Computed values

DFT (r2SCAN) gives LaPd4Ga6 [P-6m2] a stiffness matrix element C11 of 160 GPa, a stiffness matrix element C12 of 100 GPa, a stiffness matrix element C13 of 94.5 GPa, a stiffness matrix element C33 of 170 GPa and a stiffness matrix element C44 of 39.8 GPa.
r2SCAN+rVV10 predicts that orthorhombic TlHgAsS3 [Cmce, orthorhombic] has a ΔHf of -0.30 eV atom⁻¹.